Computed values

With DFT (PBEsol), we obtain for InZnLaMg (F-43m, #216) a lowest zone-center optical phonon frequency (negative if imaginary) of 103.9 cm^-1.
With PET-OMat-S (machine-learned potential), we obtain for Al3Co2Mn (P4/mmm, #123) a lowest zone-center optical phonon frequency (negative if imaginary) of 158.5 cm^-1.
With SevenNet-0+D3(BJ) (machine-learned potential), we obtain for CdMgI4 (P2/m, #10) a lowest zone-center optical phonon frequency (negative if imaginary) of 43.54 cm^-1.
With DFT (PBEsol), we obtain for CuPd2Mg (Fm-3m, #225) a lowest zone-center optical phonon frequency (negative if imaginary) of 146.2 cm^-1.
Calculations on Ni2Ru3Mo (Amm2, #38) with PET-OMat-S (machine-learned potential) yield a lowest zone-center optical phonon frequency (negative if imaginary) of 109.1 cm^-1.
With PET-OMAD-S (machine-learned potential), we obtain for SrRbCl2Br (P4/mbm, #127) a lowest zone-center optical phonon frequency (negative if imaginary) of 23.37 cm^-1.
With MACE-MPA-0+D3(BJ) (machine-learned potential), we obtain for AlIn4As5 (I-4, #82) a lowest zone-center optical phonon frequency (negative if imaginary) of 61.03 cm^-1.
With DFT (PBEsol), we obtain for Pd7Mo (I4/mmm, #139) a lowest zone-center optical phonon frequency (negative if imaginary) of 109.7 cm^-1.
With MACE-MPA-0 (machine-learned potential), we obtain for HfY2MgO6 (P21/c, #14) a lowest zone-center optical phonon frequency (negative if imaginary) of 75.31 cm^-1.
With DFT (PBEsol), we obtain for GaPtBa2 (R3m, #160) a lowest zone-center optical phonon frequency (negative if imaginary) of 53.35 cm^-1.
Calculations on PtV3Zr2 (P63/mmc, #194) with MACE-MPA-0 (machine-learned potential) yield a lowest zone-center optical phonon frequency (negative if imaginary) of 61.37 cm^-1.
Calculations on AuScBaS3 (P21/m, #11) with MACE-MPA-0 (machine-learned potential) yield a lowest zone-center optical phonon frequency (negative if imaginary) of 38.76 cm^-1.
With DFT (PBEsol), we obtain for Ag2ClF2 (Fddd, #70) a lowest zone-center optical phonon frequency (negative if imaginary) of -31.53 cm^-1.
Calculations on Ta6Ni7 (R-3m) with DFT (PBEsol) yield a lowest zone-center optical phonon frequency (negative if imaginary) of 63.49 cm^-1.
Calculations on V2FeGa (Ama2) with PET-OMat-S (machine-learned potential) yield a lowest zone-center optical phonon frequency (negative if imaginary) of 122.2 cm^-1.
With PET-OMat-S (machine-learned potential), we obtain for Mn4HfP2 (P42/mnm, #136) a lowest zone-center optical phonon frequency (negative if imaginary) of 84.23 cm^-1.
With DFT (PBEsol), we obtain for InZn2Sc3 (P4/mmm, #123) a lowest zone-center optical phonon frequency (negative if imaginary) of 87.04 cm^-1.
Calculations on Ga2Zn3Ag3 (C2/m, #12) with DFT (PBEsol) yield a lowest zone-center optical phonon frequency (negative if imaginary) of 29.03 cm^-1.
Calculations on Al6MnSi2 (P-62m, #189) with SevenNet-0 (machine-learned potential) yield a lowest zone-center optical phonon frequency (negative if imaginary) of 128.6 cm^-1.
Calculations on Y2ScAg (P4/mmm) with SevenNet-0 (machine-learned potential) yield a lowest zone-center optical phonon frequency (negative if imaginary) of 71.05 cm^-1.
Calculations on SrMg2Pt (R3m) with PET-MAD-S 1.6 (machine-learned potential) yield a lowest zone-center optical phonon frequency (negative if imaginary) of 75.42 cm^-1.
Calculations on Ga4Ti2La (I4/mmm, #139) with DFT (PBEsol) yield a lowest zone-center optical phonon frequency (negative if imaginary) of 102.8 cm^-1.
Calculations on AlCoTi (P63/mmc, #194) with DFT (PBEsol) yield a lowest zone-center optical phonon frequency (negative if imaginary) of 54.38 cm^-1.
With DFT (PBEsol), we obtain for AgFrF5 (C2/m, #12) a lowest zone-center optical phonon frequency (negative if imaginary) of 37.75 cm^-1.
With DFT (PBEsol), we obtain for CdCu2GeSTe3 (Cm, #8) a lowest zone-center optical phonon frequency (negative if imaginary) of 44.21 cm^-1.
With SevenNet-l3i5 (machine-learned potential), we obtain for Fe5Co6Ga (Immm) a lowest zone-center optical phonon frequency (negative if imaginary) of -53.80 cm^-1.
Calculations on Sn3MgO4 (C2/m, #12) with MACE-MPA-0+D3(BJ) (machine-learned potential) yield a lowest zone-center optical phonon frequency (negative if imaginary) of 51.54 cm^-1.
Calculations on RuTaHf2 (P4/mmm, #123) with PET-MAD-S 1.6 (machine-learned potential) yield a lowest zone-center optical phonon frequency (negative if imaginary) of 101.3 cm^-1.
With SevenNet-l3i5 (machine-learned potential), we obtain for NbHf4N5 (I4/m, #87) a lowest zone-center optical phonon frequency (negative if imaginary) of 106.9 cm^-1.
With PET-MAD-S 1.6 (machine-learned potential), we obtain for SnSi3C (Imm2) a lowest zone-center optical phonon frequency (negative if imaginary) of 89.81 cm^-1.
With DFT (PBEsol), we obtain for Al3AuY4 (P4/mmm, #123) a lowest zone-center optical phonon frequency (negative if imaginary) of 55.25 cm^-1.
With MEAM (force field), we obtain for Co5Cr (Amm2, #38) a lowest zone-center optical phonon frequency (negative if imaginary) of 104.6 cm^-1.